Calculations on LiTiWO5 [Amm2] (-1.5% strain applied along the [001] axis) with PBE (remark: doubtful) yield a density of states within about 0.4 eV of the Fermi level of 0.302 states/eV per atom. Calculations on ordered Ga2.5Al2.5C3P [P3m1] with PBEsol yield a density of states within about 0.4 eV of the Fermi level of 0.057 states/eV per atom. When unstrained MnTe2 (pyrite, Pa-3) is measured, the ordered moment is 5 μB (for Mn). Calculations on MnTe2 [Pa-3] (+3% biaxial strain in (110), no Poisson relaxation) with LAK yield a density of states within about 0.4 eV of the Fermi level of 0.581 states/eV per atom, a spin polarisation near the Fermi level of 2.80 % and a largest spin moment on one atom of 4.070 μB. With LDA, we obtain for Hf2ZrVSe8 [P-3m1] a density of states within about 0.4 eV of the Fermi level of 0.355 states/eV per atom, a spin polarisation near the Fermi level of 44.08 % and a largest spin moment on one atom of 1.177 μB. With PBEsol, we obtain for La3YFe4O12 [Im-3m] (at the lattice parameters of La3YAl4O12) a density of states within about 0.4 eV of the Fermi level of 0.468 states/eV per atom, a spin polarisation near the Fermi level of -65.99 % and a largest spin moment on one atom of 2.174 μB. Calculations on GeBi2Ga2Te7 [P3m1] (at p = 6 GPa) with LDA (remark: doubtful: the average over energy may be far from the value at the Fermi level itself, and can even change the other way) yield a density of states within about 0.4 eV of the Fermi level of 0.343 states/eV per atom. With PBE+D3(BJ), we obtain for ZrMo3Se3Te5 [Pm] (under biaxial strain of +0.75% in the (001) plane) a density of states within about 0.4 eV of the Fermi level of 0.469 states/eV per atom, an energy relative to the unstrained cell of 0.736 meV/atom and a mean in-plane stress, positive in tension of 0.721 GPa. Calculations on perovskite CdVO3 [Pnma] with LDA yield a density of states within about 0.4 eV of the Fermi level of 0.469 states/eV per atom and a largest spin moment on one atom of 0.000 μB. Calculations on MnFePtNi9 [P4mm] (+2% biaxial strain in the (110) plane, other dimensions held) with PBE yield a density of states within about 0.4 eV of the Fermi level of 1.158 states/eV per atom, a spin polarisation near the Fermi level of -45.41 %, a largest spin moment on one atom of 3.454 μB, an energy relative to the unstrained cell of 12.43 meV/atom and a mean in-plane stress, positive in tension of 8.164 GPa. With r²SCAN, we obtain for LiMg14Hf [Amm2] a density of states within about 0.4 eV of the Fermi level of 0.454 states/eV per atom. With r2SCAN+rVV10, we obtain for MoReS3Se [P3m1] a density of states within about 0.4 eV of the Fermi level of 0.392 states/eV per atom, a spin polarisation near the Fermi level of 31.52 % and a largest spin moment on one atom of 0.701 μB. Calculations on Th2P2SeS [P21/m] (at 2 GPa) with r²SCAN yield a density of states within about 0.4 eV of the Fermi level of 0.230 states/eV per atom. With r2SCAN+rVV10, we obtain for InBi [P4/nmm] a density of states within about 0.4 eV of the Fermi level of 0.255 states/eV per atom. With r²SCAN, we obtain for orthorhombic SrRuO3 (under biaxial strain of +2.4% in the (100) plane) a density of states within about 0.4 eV of the Fermi level of 0.843 states/eV per atom, an energy relative to the unstrained cell of 10.59 meV/atom and a mean in-plane stress, positive in tension of 6.148 GPa. With r²SCAN, we obtain for HfMoCN [P-6] (at p = 4 GPa) a density of states within about 0.4 eV of the Fermi level of 0.287 states/eV per atom. With rev-vdW-DF2, we obtain for TaNb5As2P4 [Imm2] a density of states within about 0.4 eV of the Fermi level of 0.274 states/eV per atom. With r2SCAN+D3(BJ), we obtain for NbWSe4 [P-3m1] a density of states within about 0.4 eV of the Fermi level of 0.362 states/eV per atom. With vdW-DF, we obtain for Au5AgSn6 [P-3m1] a density of states within about 0.4 eV of the Fermi level of 0.395 states/eV per atom. With PBE, we obtain for TaMo2C3 [P-6m2] (-0.8% strain applied along the [0001] axis) a density of states within about 0.4 eV of the Fermi level of 0.400 states/eV per atom, an energy relative to the unstrained cell of 1.624 meV/atom and a uniaxial stress, positive in tension of -6.098 GPa. With r²SCAN, we obtain for TaCo3 [R-3m] (under biaxial strain of +2.4% in the (0001) plane) a density of states within about 0.4 eV of the Fermi level of 0.928 states/eV per atom. Calculations on PtP2 [P-3m1] with PBE+D3(BJ) yield a density of states within about 0.4 eV of the Fermi level of 0.370 states/eV per atom. Calculations on Hf3Nb4C3N4 [Cm] (-1% strain applied along the [010] axis) with PBEsol yield a density of states within about 0.4 eV of the Fermi level of 0.337 states/eV per atom, an energy relative to the unstrained cell of 1.550 meV/atom and a uniaxial stress, positive in tension of -4.377 GPa. Calculations on Mn2IrCu [C2/m] with PBEsol (remark: doubtful: the average over energy may be far from the value at the Fermi level itself, and can even change the other way) yield a density of states within about 0.4 eV of the Fermi level of 1.045 states/eV per atom. Calculations on RuV3O8 [Cmmm] (-1.5% uniaxial strain along [001]) with PBEsol yield a density of states within about 0.4 eV of the Fermi level of 0.544 states/eV per atom, a spin polarisation near the Fermi level of 33.45 % and a largest spin moment on one atom of 0.458 μB. Calculations on Hf3NbO8 [I-42m] (-0.5% strain applied along the [001] axis) with PBEsol (remark: doubtful: the average over energy may be far from the value at the Fermi level itself, and can even change the other way) yield a density of states within about 0.4 eV of the Fermi level of 0.339 states/eV per atom. With PBEsol, we obtain for four-layer hexagonal BaRuO3 (+3% biaxial strain in (0001), no Poisson relaxation) (remark: doubtful) a density of states within about 0.4 eV of the Fermi level of 0.627 states/eV per atom and an energy relative to the unstrained cell of 21.00 meV/atom. Calculations on Li2FeO3 [C2/m] (under biaxial strain of +2% in the (001) plane) with LDA+U yield a density of states within about 0.4 eV of the Fermi level of 0.281 states/eV per atom, a spin polarisation near the Fermi level of 100 % and a largest spin moment on one atom of 3.653 μB. With r²SCAN, we obtain for Hf5Ge3 [P63/mcm] (-1.5% biaxial strain in the (10-10) plane) a density of states within about 0.4 eV of the Fermi level of 0.435 states/eV per atom, an energy relative to the unstrained cell of 8.067 meV/atom and a mean in-plane stress, positive in tension of -4.526 GPa. Calculations on Al3Nb3As8 [P-6] with PBEsol yield a density of states within about 0.4 eV of the Fermi level of 0.406 states/eV per atom. With PBE, we obtain for Ti2CN [P3m1] (-1.2% strain applied along the [0001] axis) a density of states within about 0.4 eV of the Fermi level of 0.306 states/eV per atom, an energy relative to the unstrained cell of 2.192 meV/atom and a uniaxial stress, positive in tension of -5.449 GPa. With PBE, we obtain for Te2MoSe9 [Cmmm] a density of states within about 0.4 eV of the Fermi level of 1.066 states/eV per atom. Calculations on Co2Pt5NiSi8 [Cm] (+2% strain applied along the [100] axis) with r²SCAN yield a density of states within about 0.4 eV of the Fermi level of 0.254 states/eV per atom, an energy relative to the unstrained cell of 3.644 meV/atom and a uniaxial stress, positive in tension of 4.358 GPa.